Simulation summary

We ran r2SCAN-D4/SMD//B3LYP-D4 on the aqueous cleavage of the Si-O bond of Si(OH)3-OAl(OH)3⁻ (a cluster model of a silicate of Al) by HF (3 further explicit waters, etchant at 1 mol/L, associative path) (remark: this method missed its lab check; includes the metal's uptake of water; the metal may hold too few waters; forms with a further bridge, which can be much lower, were left out) and found that its Gibbs free energy of the reactant complex relative to the separated reactants at 25 °C is -14.0 kJ/mol, its free energy of the Si–F bond-forming transition state TS1 relative to the isolated reactants at 25 °C is 35.5 kJ/mol, its ΔG(INT1, adduct) at 25 °C relative to separated reactants is 29.9 kJ/mol, its Gibbs free energy change from the isolated reactants to the second transition state (involving 2 H transfers) at 25 °C is 41.1 kJ/mol, its Gibbs free energy of the second intermediate (adduct) relative to the separated reactants at 25 °C is 12.7 kJ/mol and its Gibbs energy ΔG of the Si–O bond-breaking transition state TS3 at 25 °C referenced to infinitely separated reactants is 18.0 kJ/mol. When the aqueous cleavage of the Si-O bond of SiF3-OSi(OH)F2 (a cluster model of SiO2) by HF2⁻ (3 further explicit waters, etchant at 1 mol/L, associative path) is calculated with ωB97M-V/SMD//B3LYP-D4 (remark: this method missed its lab check), the Gibbs free energy of the reactant complex relative to the separated reactants at 25 °C is 11.9 kJ/mol, the free energy of TS1 with respect to the isolated reactants at 25 °C (Si–F formation with 2 H transfers) is 12.4 kJ/mol, the ΔG(INT1, adduct) at 25 °C relative to separated reactants is -38.3 kJ/mol, the Gibbs free energy of TS2 (Si–F bond formation with H transfer) relative to the separated reactants at 25 °C is -25.1 kJ/mol, the Gibbs free energy of the second intermediate (adduct) relative to the separated reactants at 25 °C is -52.0 kJ/mol and the free energy of the third transition state (Si-O bond breaking with hydrogen transfer) with respect to the isolated reactants at 25 °C is -49.7 kJ/mol. We ran LC-ωPBE-D3(BJ)/SMD//B3LYP-D4 on the aqueous cleavage of the Zr-O bond of Zr(OH)3-OZr(OH)3 (a cluster model of ZrO2) by water (helped by NH3) (3 further explicit waters, etchant at 1 mol/L, hydrolysis) (remark: this method missed its lab check; includes the metal's uptake of water; the metal may hold too few waters; forms with a further bridge, which can be much lower, were left out) and found that its Gibbs free energy of the reactant complex relative to the separated reactants at 25 °C is -63.4 kJ/mol and its product-complex free energy at 25 °C, referenced to the free reactants is -16.1 kJ/mol. We ran ωB97M-V/C-PCM//B3LYP-D4 on the Si–Br bond-breaking reaction in water between HF and the Si(SiH3)3–Br cluster model of halogen-etched Si (no further explicit waters, etchant at 1 mol/L, direct path with no adduct) (remark: this method missed its lab check) and found that its Gibbs free energy of the reactant complex relative to the separated reactants at 25 °C is 20.7 kJ/mol, its Gibbs free energy of the transition state (Si–F formation, Si–Br cleavage and H transfer) relative to the separated reactants at 25 °C is 147.1 kJ/mol and its product-complex free energy at 25 °C, referenced to the free reactants is 15.4 kJ/mol. We ran r2SCAN-D4/SMD//B3LYP-D4 on the aqueous cleavage of the In-O bond of In(OH)2(H2O)-OZn(OH)(H2O)2 (a cluster model of an oxide of In, Ga, Zn or Sn, such as IGZO or ITO) by water (hydrolysis in pure water, 3 additional explicit water molecules) (remark: this method missed its lab check; includes the metal's uptake of water; the metal may hold too few waters; forms with a further bridge, which can be much lower, were left out) and found that its Gibbs free energy of the reactant complex relative to the separated reactants at 25 °C is -24.4 kJ/mol, its relative Gibbs free energy of the In–O cleavage TS at 25 °C (separated reactants = 0) is 18.0 kJ/mol and its product-complex free energy at 25 °C, referenced to the free reactants is 1.3 kJ/mol. We ran ωB97M-V/C-PCM//B3LYP-D4 on HF2⁻-mediated cleavage of the Si-O bond of SiH3-OH in water (extra explicit waters: 3, etchant: 1 M, mechanism: associative) (remark: this method missed its lab check) and found that its Gibbs free energy of the reactant complex relative to the separated reactants at 25 °C is 17.6 kJ/mol, its free energy of TS1 with respect to the isolated reactants at 25 °C (Si–F formation with 2 H transfers) is 57.3 kJ/mol, its ΔG(INT1, adduct) at 25 °C relative to separated reactants is 22.3 kJ/mol, its Gibbs free energy change from the isolated reactants to the second transition state (involving 2 H transfers) at 25 °C is 38.4 kJ/mol, its Gibbs free energy of the second intermediate (adduct) relative to the separated reactants at 25 °C is 14.5 kJ/mol and its product-complex free energy at 25 °C, referenced to the free reactants is -7.4 kJ/mol. When Si–C bond cleavage by HF in the low-k organosilicate cluster model Si(OSiH3)(OH)2-CH3 in aqueous solution (extra explicit waters: 3, etchant: 1 M, mechanism: associative) is calculated with r2SCAN-D4/SMD//B3LYP-D4 (remark: this method missed its lab check), the Gibbs free energy of the reactant complex relative to the separated reactants at 25 °C is 12.7 kJ/mol, the free energy of TS1 with respect to the isolated reactants at 25 °C (Si–F formation with 4 H transfers) is 109.0 kJ/mol, the Gibbs free energy of the intermediate (adduct) relative to the separated reactants at 25 °C is 44.3 kJ/mol, the Gibbs free energy of TS2 (Si–C bond cleavage with 3 H transfers) relative to the separated reactants at 25 °C is 146.2 kJ/mol and the product-complex free energy at 25 °C, referenced to the free reactants is -99.0 kJ/mol. When the aqueous-phase reaction of F⁻ with Si(GeH3)(SiH3)2-H (SiGe cluster model) that breaks the Si-H bond (extra explicit waters: 3, etchant: 1 M, mechanism: associative) is calculated with LC-ωPBE-D3(BJ)/SMD//B3LYP-D4 (remark: this method missed its lab check), the Gibbs free energy of the reactant complex relative to the separated reactants at 25 °C is 35.5 kJ/mol, the free energy of the Si–F bond-forming transition state TS1 relative to the isolated reactants at 25 °C is 70.3 kJ/mol, the Gibbs free energy of the intermediate (adduct) relative to the separated reactants at 25 °C is 63.6 kJ/mol, the ΔG(TS2, Si–H cleavage + H transfer) vs. separated reactants at 25 °C is 136.2 kJ/mol and the product-complex free energy at 25 °C, referenced to the free reactants is 12.9 kJ/mol. When oxidative attack by H2O2 on the Si–H bond of Si(OH)2F-H in water (1 M etchant, +3 explicit H2O, multi-step oxidation) is calculated with ωB97M-V/SMD//B3LYP-D4 (remark: this method missed its lab check), the Gibbs free energy of the reactant complex relative to the separated reactants at 25 °C is 17.9 kJ/mol, the free energy of TS1 with respect to the isolated reactants at 25 °C (Si–O formation with 2 H transfers) is 68.0 kJ/mol, the Gibbs free energy of the intermediate (adduct) relative to the separated reactants at 25 °C is 53.9 kJ/mol, the Gibbs energy of the second transition state relative to the separated reactants (H-O forms, Si-H breaks, O-O breaks and 2 H transfers, 25 °C) is 103.5 kJ/mol and the product-complex free energy at 25 °C, referenced to the free reactants is -433.7 kJ/mol. When Ge–Ge oxidation in Ge(GeH3)F2–GeH3 (Ge cluster model) by HO2⁻(aq) (1 M etchant, +3 explicit H2O, multi-step oxidation) is calculated with PBE0-D3(BJ)/SMD//B3LYP-D4 (remark: this method missed its lab check), the Gibbs free energy of the reactant complex relative to the separated reactants at 25 °C is 18.0 kJ/mol, the Gibbs free energy of the intermediate (adduct) relative to the separated reactants at 25 °C is -18.5 kJ/mol, the Gibbs free energy change from the separate reactants to transition state 2 (Ge–O bond formation, Ge–Ge and O–O bond rupture, H transfer) at 25 °C is 40.1 kJ/mol and the product-complex free energy at 25 °C, referenced to the free reactants is -395.2 kJ/mol. We ran r2SCAN-D4/SMD//B3LYP-D4 on the aqueous oxidation of the Si-Si bond of SiF3-SiH3 (a cluster model of silicon) by H2O2 (3 further explicit waters, etchant at 1 mol/L, multistep oxidation) (remark: this method missed its lab check) and found that its Gibbs free energy of the reactant complex relative to the separated reactants at 25 °C is 23.6 kJ/mol, its free energy of the Si–O bond-forming transition state TS1 relative to the isolated reactants at 25 °C is 27.5 kJ/mol, its ΔG(INT1, adduct) at 25 °C relative to separated reactants is 22.7 kJ/mol, its Gibbs free energy of the second intermediate (adduct) relative to the separated reactants at 25 °C is 14.7 kJ/mol, its Gibbs energy of the third transition state relative to the separated reactants (Si-O forms, Si-Si breaks, O-O breaks and H transfer, 25 °C) is 11.2 kJ/mol and its product-complex free energy at 25 °C, referenced to the free reactants is -525.3 kJ/mol. When the oxidation of the Ge–Si bond in the SiGe cluster model Ge(SiH3)(OH)2-SiH3 by H2O2 in aqueous solution (1 M etchant, +3 explicit H2O, multi-step oxidation) is calculated with DLPNO-CCSD(T)/CBS//B3LYP-D4 plus ωB97M-V/SMD solvation (remark: this method missed its lab check), the Gibbs free energy of the reactant complex relative to the separated reactants at 25 °C is 21.5 kJ/mol, the free energy of TS1 with respect to the isolated reactants at 25 °C (Si–O formation with 2 H transfers) is 98.0 kJ/mol, the free energy ΔG of the first reaction intermediate (scissile bond intact) relative to the separate reactants at 25 °C is 83.3 kJ/mol, the ΔG(isolated reactants → transition state 2) for cleavage of the Ge–Si bond at 25 °C is 90.0 kJ/mol, the ΔG of IM2 relative to isolated reactants at 25 °C (bond broken, vacated site empty) is 33.4 kJ/mol and the Gibbs energy of the third transition state relative to the separated reactants (Ge-O forms, O-O breaks and 2 H transfers, 25 °C) is 63.6 kJ/mol.